Relaxed structures from a DFT study of WOF adsorbed on Si-terminated tetragonal WSi2(112) precovered with 9.6 F per nm²

They can include metastable forms and reference structures, such as a clean host or a free molecule. Learned potentials proposed many of the starting structures, and made any amorphous part.

A slab (F13OSi60W25), relaxed in rev-vdW-DF2 with the first 48 atoms held:
99
Lattice="12.8777 0 0 -3.2607 9.6582 0 0 0 25" pbc="T T F"
Si 3.079 3.092 6
Si 9.518 3.092 6
Si -0.154 6.311 6
Si 6.285 6.311 6
Si 3.051 9.531 6
Si 9.49 9.531 6
Si 5.51 2.3 6.67
Si 11.949 2.3 6.67
Si 2.276 5.519 6.67
Si 8.715 5.519 6.67
Si -0.957 8.739 6.67
Si 5.482 8.739 6.67
W 1.479 1.485 7.322
W 7.918 1.485 7.322
W 4.685 4.705 7.322
W 11.124 4.705 7.322
W 1.451 7.924 7.322
W 7.89 7.924 7.322
Si 3.887 0.671 7.973
Si 10.326 0.671 7.973
Si 0.654 3.89 7.973
Si 7.093 3.89 7.973
Si 3.86 7.109 7.973
Si 10.299 7.109 7.973
Si 3.085 3.098 8.643
Si 9.524 3.098 8.643
Si -0.148 6.317 8.643
Si 6.29 6.317 8.643
Si 3.057 9.537 8.643
Si 9.496 9.537 8.643
W 5.493 2.283 9.294
W 11.932 2.283 9.294
W 2.26 5.503 9.294
W 8.699 5.503 9.294
W -0.973 8.722 9.294
W 5.465 8.722 9.294
Si 1.462 1.468 9.946
Si 7.901 1.468 9.946
Si 4.668 4.688 9.946
Si 11.107 4.688 9.946
Si 1.435 7.907 9.946
Si 7.874 7.907 9.946
Si 3.893 0.676 10.616
Si 10.332 0.676 10.616
Si 0.66 3.896 10.616
Si 7.099 3.896 10.616
Si 3.866 7.115 10.616
Si 10.304 7.115 10.616
W -0.168 6.32 11.245
W 9.496 9.513 11.226
W 3.082 3.09 11.274
W 9.48 3.086 11.258
W 6.271 6.335 11.335
W 3.045 9.487 11.277
Si -0.961 8.745 11.893
Si 5.5 8.73 11.934
Si 5.497 2.256 11.989
Si 11.947 2.302 11.978
Si 2.232 5.48 12.003
Si 8.71 5.509 12.012
Si 4.687 4.65 12.537
Si 1.366 7.918 12.588
Si 7.941 7.955 12.6
Si 1.414 1.452 12.743
Si 7.899 1.503 12.694
Si 11.101 4.696 12.683
W 0.66 3.897 13.139
W 10.374 7.167 13.145
W 3.925 0.694 13.231
W 10.375 0.7 13.189
W 7.088 3.935 13.185
W 3.851 7.108 13.244
Si 9.613 3.046 13.794
Si -0.211 6.261 13.835
Si 3.004 9.489 13.829
Si 9.442 9.497 13.782
Si 2.972 3.056 13.858
Si 6.128 6.181 13.961
Si -1.097 9.051 14.526
Si 5.301 9.242 14.549
Si 8.584 4.827 14.948
F 6.076 2.898 15.022
Si 3.758 5.066 14.973
W 1.877 6.977 14.99
F -0.374 2.879 15.127
F 9.526 6.211 15.077
F 6.92 6.953 15.191
Si 11.367 1.638 15.371
Si 4.926 1.678 15.367
O 2.445 5.478 15.961
F 4.938 5.006 16.078
F -1.238 8.929 16.126
F 5.241 9.076 16.148
F 12.216 0.666 16.348
F 5.865 0.852 16.383
F 3.962 2.399 16.446
F 1.584 8.13 16.415
F 10.402 2.335 16.459
F 8.335 4.55 16.491

A slab (F13OSi60W25), relaxed in rev-vdW-DF2 with the first 48 atoms held:
99
Lattice="12.8777 0 0 -3.2607 9.6582 0 0 0 25" pbc="T T F"
Si 3.079 3.092 6
Si 9.518 3.092 6
Si -0.154 6.311 6
Si 6.285 6.311 6
Si 3.051 9.531 6
Si 9.49 9.531 6
Si 5.51 2.3 6.67
Si 11.949 2.3 6.67
Si 2.276 5.519 6.67
Si 8.715 5.519 6.67
Si -0.957 8.739 6.67
Si 5.482 8.739 6.67
W 1.479 1.485 7.322
W 7.918 1.485 7.322
W 4.685 4.705 7.322
W 11.124 4.705 7.322
W 1.451 7.924 7.322
W 7.89 7.924 7.322
Si 3.887 0.671 7.973
Si 10.326 0.671 7.973
Si 0.654 3.89 7.973
Si 7.093 3.89 7.973
Si 3.86 7.109 7.973
Si 10.299 7.109 7.973
Si 3.085 3.098 8.643
Si 9.524 3.098 8.643
Si -0.148 6.317 8.643
Si 6.29 6.317 8.643
Si 3.057 9.537 8.643
Si 9.496 9.537 8.643
W 5.493 2.283 9.294
W 11.932 2.283 9.294
W 2.26 5.503 9.294
W 8.699 5.503 9.294
W -0.973 8.722 9.294
W 5.465 8.722 9.294
Si 1.462 1.468 9.946
Si 7.901 1.468 9.946
Si 4.668 4.688 9.946
Si 11.107 4.688 9.946
Si 1.435 7.907 9.946
Si 7.874 7.907 9.946
Si 3.893 0.676 10.616
Si 10.332 0.676 10.616
Si 0.66 3.896 10.616
Si 7.099 3.896 10.616
Si 3.866 7.115 10.616
Si 10.304 7.115 10.616
W 3.072 3.082 11.223
W 3.038 9.526 11.237
W 9.486 9.515 11.226
W 9.503 3.083 11.287
W -0.159 6.315 11.275
W 6.268 6.295 11.284
Si 2.261 5.518 11.914
Si 5.45 8.739 11.889
Si 11.998 2.24 12.031
Si 5.491 2.254 11.966
Si 8.69 5.471 12.004
Si -1.024 8.757 12.038
Si 4.656 4.676 12.515
Si 7.881 7.905 12.533
Si 1.532 1.514 12.578
Si 11.133 4.711 12.666
Si 1.424 7.914 12.71
Si 7.885 1.465 12.77
W 0.747 3.934 13.145
W 3.946 0.717 13.211
W 10.365 0.669 13.199
W 7.045 3.913 13.237
W 3.866 7.105 13.151
W 10.263 7.183 13.194
Si 9.593 3.02 13.828
Si -0.092 6.219 13.823
Si 3.057 9.41 13.797
Si 3.119 3.11 13.853
Si 6.238 6.449 13.913
Si 5.547 8.821 14.537
Si 8.843 8.876 14.496
Si 2.436 5.465 14.645
O 5.975 3.128 15.017
Si 8.531 4.747 15.021
W 4.845 4.767 15.048
Si -1.093 7.977 14.966
Si 11.62 1.744 15.061
F -0.261 3.1 15.065
F 9.549 6.058 15.136
F -0.305 9.441 15.122
Si 5.114 1.693 15.307
F 0.155 0.718 15.37
F 8.409 8.349 15.964
F 1.78 5.785 16.103
F 5.376 8.786 16.137
F 6.147 0.837 16.223
F 11.061 1.848 16.548
F 4.077 2.132 16.478
F -1.329 7.666 16.514
F 8.271 4.474 16.571
F 4.769 5.458 16.784

A slab (F13OSi60W25), relaxed in rev-vdW-DF2 with the first 48 atoms held:
99
Lattice="12.8777 0 0 -3.2607 9.6582 0 0 0 25" pbc="T T F"
Si 3.079 3.092 6
Si 9.518 3.092 6
Si -0.154 6.311 6
Si 6.285 6.311 6
Si 3.051 9.531 6
Si 9.49 9.531 6
Si 5.51 2.3 6.67
Si 11.949 2.3 6.67
Si 2.276 5.519 6.67
Si 8.715 5.519 6.67
Si -0.957 8.739 6.67
Si 5.482 8.739 6.67
W 1.479 1.485 7.322
W 7.918 1.485 7.322
W 4.685 4.705 7.322
W 11.124 4.705 7.322
W 1.451 7.924 7.322
W 7.89 7.924 7.322
Si 3.887 0.671 7.973
Si 10.326 0.671 7.973
Si 0.654 3.89 7.973
Si 7.093 3.89 7.973
Si 3.86 7.109 7.973
Si 10.299 7.109 7.973
Si 3.085 3.098 8.643
Si 9.524 3.098 8.643
Si -0.148 6.317 8.643
Si 6.29 6.317 8.643
Si 3.057 9.537 8.643
Si 9.496 9.537 8.643
W 5.493 2.283 9.294
W 11.932 2.283 9.294
W 2.26 5.503 9.294
W 8.699 5.503 9.294
W -0.973 8.722 9.294
W 5.465 8.722 9.294
Si 1.462 1.468 9.946
Si 7.901 1.468 9.946
Si 4.668 4.688 9.946
Si 11.107 4.688 9.946
Si 1.435 7.907 9.946
Si 7.874 7.907 9.946
Si 3.893 0.676 10.616
Si 10.332 0.676 10.616
Si 0.66 3.896 10.616
Si 7.099 3.896 10.616
Si 3.866 7.115 10.616
Si 10.304 7.115 10.616
W 9.499 3.091 11.222
W 6.289 6.306 11.239
W 3.051 9.519 11.229
W 9.477 9.515 11.24
W 3.073 3.109 11.327
W -0.159 6.296 11.294
Si 8.66 5.532 11.948
Si -0.971 8.72 11.891
Si 5.432 8.726 11.937
Si 11.912 2.261 11.96
Si 2.248 5.488 11.953
Si 5.546 2.228 12.061
Si 4.719 4.72 12.525
Si 11.076 4.681 12.507
Si 7.951 1.521 12.592
Si 1.48 7.97 12.559
Si 1.375 1.385 12.705
Si 7.883 7.899 12.662
W 3.912 0.675 13.228
W 10.335 0.666 13.197
W 7.151 3.976 13.189
W 3.884 7.141 13.198
W 10.333 7.104 13.16
W 0.602 3.889 13.258
Si 9.54 3.098 13.842
Si 9.461 9.418 13.825
Si 2.789 2.902 13.882
Si -0.195 6.404 13.918
Si 5.737 5.808 14.375
Si 5.597 8.709 14.501
Si 8.86 5.526 14.612
Si 2.128 5.899 14.566
Si -0.997 8.929 14.553
Si 2.606 8.931 14.581
O -0.52 3.041 14.993
W 11.283 4.696 15.039
Si 4.905 1.925 15.129
F 6.301 2.857 15.073
F 7.011 0.366 15.199
Si 11.38 1.629 15.325
F 3.902 3.41 15.328
F 5.546 5.553 15.954
F 8.247 6.072 16.011
F 2.003 8.412 15.993
F 2.133 5.545 16.137
F 5.792 8.475 16.08
F -1.122 8.814 16.151
F 12.358 0.76 16.286
F 10.425 2.277 16.482
F 4.877 1.519 16.661
F -1.665 5.413 16.762

A slab (F12Si60W24), relaxed in rev-vdW-DF2 with the first 48 atoms held:
96
Lattice="12.8777 0 0 -3.2607 9.6582 0 0 0 25" pbc="T T F"
Si 3.079 3.092 6
Si 9.518 3.092 6
Si -0.154 6.311 6
Si 6.285 6.311 6
Si 3.051 9.531 6
Si 9.49 9.531 6
Si 5.51 2.3 6.67
Si 11.949 2.3 6.67
Si 2.276 5.519 6.67
Si 8.715 5.519 6.67
Si -0.957 8.739 6.67
Si 5.482 8.739 6.67
W 1.479 1.485 7.322
W 7.918 1.485 7.322
W 4.685 4.705 7.322
W 11.124 4.705 7.322
W 1.451 7.924 7.322
W 7.89 7.924 7.322
Si 3.887 0.671 7.973
Si 10.326 0.671 7.973
Si 0.654 3.89 7.973
Si 7.093 3.89 7.973
Si 3.86 7.109 7.973
Si 10.299 7.109 7.973
Si 3.085 3.098 8.643
Si 9.524 3.098 8.643
Si -0.148 6.317 8.643
Si 6.29 6.317 8.643
Si 3.057 9.537 8.643
Si 9.496 9.537 8.643
W 5.493 2.283 9.294
W 11.932 2.283 9.294
W 2.26 5.503 9.294
W 8.699 5.503 9.294
W -0.973 8.722 9.294
W 5.465 8.722 9.294
Si 1.462 1.468 9.946
Si 7.901 1.468 9.946
Si 4.668 4.688 9.946
Si 11.107 4.688 9.946
Si 1.435 7.907 9.946
Si 7.874 7.907 9.946
Si 3.893 0.676 10.616
Si 10.332 0.676 10.616
Si 0.66 3.896 10.616
Si 7.099 3.896 10.616
Si 3.866 7.115 10.616
Si 10.304 7.115 10.616
W 6.282 6.305 11.235
W 3.044 9.518 11.227
W 3.093 3.108 11.312
W 9.51 3.092 11.255
W -0.158 6.314 11.265
W 9.476 9.516 11.269
Si 2.259 5.502 11.913
Si 8.692 5.521 11.883
Si -0.971 8.732 11.886
Si 5.401 8.733 11.916
Si 5.537 2.231 12.047
Si 11.926 2.294 11.968
Si 7.947 1.512 12.591
Si 4.731 4.751 12.567
Si 1.441 7.936 12.597
Si 1.393 1.405 12.691
Si 11.106 4.68 12.765
Si 7.838 7.86 12.751
W 10.326 0.65 13.134
W 10.295 7.126 13.149
W 3.909 0.668 13.228
W 0.691 3.929 13.167
W 7.153 3.953 13.159
W 3.857 7.15 13.184
Si 9.494 3.093 13.841
Si 2.827 2.9 13.862
Si -0.231 6.328 13.854
Si 9.498 9.474 13.865
Si 5.954 5.97 14.261
Si 5.717 8.582 14.444
Si 8.771 5.594 14.486
Si 2.123 5.798 14.512
Si -0.923 8.803 14.547
Si 2.63 8.941 14.583
Si 11.353 1.786 15.003
F 6.283 2.926 15.032
Si 4.934 1.919 15.107
F -0.302 2.945 15.079
F 6.941 0.456 15.173
F 3.894 3.429 15.288
F 5.774 5.688 15.851
F 2.031 8.417 15.994
F 2.104 5.537 16.1
F 8.778 5.514 16.096
F 5.797 8.559 16.053
F -1.073 8.723 16.149
F 11.148 1.592 16.569
F 4.901 1.577 16.654
